Computed values

Task: estimate the DFT (r2SCAN) result for PdPtPI (P3m1, no. 156) (remark: doubtful).
Answer: mean Fermi velocity 3.088 10⁵ m/s

Q: What does PBE+D3(BJ) give for InGaNSb (Pmm2)?
A: The mean Fermi velocity is 7.487 10⁵ m/s.

Q: What does PBE+SOC give for B1 silver(I) fluoride?
A: The mean Fermi velocity is 2.081 10⁵ m/s.

Q: What does DFT (PBE) give for CsCl-type lithium auride (Pm-3m, no. 221) (remark: doubtful)?
A: The mean Fermi velocity is 9.560 10⁵ m/s.

Q: What does WC give for MoMnNi2 (P4/mmm, no. 123) (remark: not the ground state; doubtful)?
A: The mean Fermi velocity is 3.071 10⁵ m/s.

Task: estimate the revPBE result for SnIn (C2/m) (on the lattice of AgIn) (remark: doubtful).
Answer: mean Fermi velocity 14.12 10⁵ m/s

Task: estimate the r2SCAN+rVV10 result for S (Pm-3m) (remark: doubtful).
Answer: mean Fermi velocity 15.60 10⁵ m/s

Q: What does RPBE give for ordered Cd0.5Hg0.5S0.5Te0.5 (P4/mmm, no. 123) (remark: doubtful)?
A: The mean Fermi velocity is 6.806 10⁵ m/s.